DFT results

crystal  system  method  remark  result
Zn at the Σ9 (114)[1-10] symmetric tilt grain boundary in fcc Rh  one solute atom per 1.23 nm²  PBEsol  the same calculation in r2SCAN missed its lab check  E_seg at the most favorable segregation site, relative to a substitutional site in bulk Rh (negative if bound) -0.28 eV
interfacial Si at coincident Rh(111)/TiN(001)  one solute atom per 1.00 nm², matched at 16:11 surface cells, rotated by 4.3°, TiN strained by 2.4% and -0.8%  RPBE  not checked against measurements; an idealized interface, with no sites tried inside the TiN  E_seg at the most favorable segregation site, relative to a substitutional site in bulk Rh (negative if bound) -0.26 eV
Nb at the coincidence interface of Rh(111) with O-terminated α-quartz SiO2(0001)  substituting on the most compressed Rh site, one solute atom per 0.81 nm², matched at 13:4 surface cells, rotated by 13.9°, SiO2 strained by -1.5% and -1.5%  r2SCAN  not checked against measurements; an idealized interface, with no sites tried inside the SiO2; may depend strongly on the coverage  E_seg vs. substitutional solute in bulk Rh (E_seg < 0: segregation favored) -1.84 eV
interfacial Ti at coincident Rh(111)/w-AlN(000-1) (N-terminated)  one solute atom per 0.75 nm², matched at 4:3 surface cells, rotated by 30°, AlN strained by -0.1% and -0.1%  PBEsol  not checked against measurements; an idealized interface, with no sites tried inside the AlN  E_seg at the most favorable segregation site, relative to a substitutional site in bulk Rh (negative if bound) -1.12 eV
interfacial Cu in coherently matched Rh(111)/Ru(0001)  substituting for Rh 1.1 Å from the interface plane, one solute atom per 0.75 nm², matched at 1:1 surface cells, rotated by 0°, Ru strained by -0.6% and -0.6%  r2SCAN  not checked against measurements; an idealized interface, with no sites tried inside the Ru  E_seg vs. substitutional solute in bulk Rh (E_seg < 0: segregation favored) 0.20 eV